First-principles data

Calculations on one Xe atom in glassy GeSe2 (at the minimum-energy site of one simulation cell, centre 3.56 Å from the closest atom of the guest-free glass, closest contact Xe···Se = 3.78 Å) with rev-vdW-DF2 on r2SCAN+rVV10 geometries (remark: not checked against measurements; a learned potential made the glass) yield a solution energy (from the free gas, negative if bound) of -0.27 eV.
With PBEsol on r2SCAN geometries, we obtain for titanium-site tantalum (Ta_Ti) in TiSi2 in Cmcm, no. 63 (remark: not checked against measurements) a solution energy (against bulk Ta and bulk Ti) of 0.75 eV.
With optB86b-vdW on r2SCAN geometries, we obtain for aluminum-site zirconium (Zr_Al) in Al3Ni2 in P-3m1, no. 164 (most stable of the symmetry-inequivalent sites) (remark: not checked against measurements) a solution energy (against bulk Zr and bulk Al) of 1.13 eV.
With optB86b-vdW on r2SCAN geometries, we obtain for titanium-site niobium (Nb_Ti) in AlTi2C in P63/mmc, no. 194 (remark: not checked against measurements) a solution energy (against bulk Nb and bulk Ti) of 0.26 eV.
Calculations on Ag on N's site in VN in P-6m2 (rich limits set by the pure elements or spontaneous vacancies, ignoring other compounds) with RPBE on r2SCAN geometries (remark: not checked against measurements) yield a solution energy (V-rich, Ag from bulk Ag) of 9.05 eV and a solution energy (N-rich, Ag from bulk Ag) of 11.00 eV.
With DFT-r2SCAN, we obtain for an interstitial gallium atom (Ga_i) in WSi2 in I4/mmm, no. 139 (remark: not checked against measurements; may not be converged with the cell's size; a lower, disordered structure isn't counted; it pushes an atom of Si off its site) a solution energy (against bulk Ga) of 6.37 eV.
Calculations on S bound to the Nb vacancy in Al3Nb in I4/mmm, no. 139 (relative to the defect-free crystal, S adjacent to 8 Al, H2S as S source and H2 as by-product, pure Nb as reservoir for the removed Nb) with PBEsol on rescaled r2SCAN geometries (remark: not checked against measurements) yield a solution energy (without zero-point energy) of 2.08 eV and a solution energy (with zero-point energy from r2SCAN) of 2.00 eV.
With optB86b-vdW on r2SCAN geometries, we obtain for zirconium-site gallium (Ga_Zr) in ZrSi2 in Cmcm, no. 63 (remark: not checked against measurements) a solution energy (against bulk Ga and bulk Zr) of 4.24 eV.
With optB86b-vdW on r2SCAN geometries, we obtain for silicon-site manganese (Mn_Si) in RuSi in Pm-3m, no. 221 (remark: not checked against measurements; may not be converged with the cell's size) a solution energy (against bulk Mn and bulk Si) of 0.55 eV.
With RPBE on r2SCAN geometries, we obtain for tantalum-site nickel (Ni_Ta) in TaN in P-62m, no. 189 (lowest-energy inequivalent site, rich limits bounded by the elemental phases or spontaneous vacancy formation, competing compounds not considered) (remark: not checked against measurements; may not be converged with the cell's size) a solution energy (Ta-rich, Ni from bulk Ni) of 3.10 eV and a solution energy (N-rich, Ni from bulk Ni) of 1.13 eV.
Calculations on P bound to the Co vacancy in AlCo in Pm-3m, no. 221 (P coordination: 8 Al + 6 Co, vacancy E_f included, P ref.: PH3 with H2 evolved, Co ref.: pure element) with DFT-r2SCAN (remark: not checked against measurements; run without spin, though r2SCAN would give the crystal moments) yield a solution energy (without zero-point energy) of 2.73 eV and a solution energy (with zero-point energy) of 2.53 eV.
With RPBE on r2SCAN geometries, we obtain for V on Ta's site in TaSi2 in P6222 (rich limits set by the pure elements or spontaneous vacancies, ignoring other compounds) (remark: not checked against measurements) a solution energy (Ta-rich, V from bulk V) of 0.17 eV and a solution energy (Si-rich, V from bulk V) of -1.16 eV.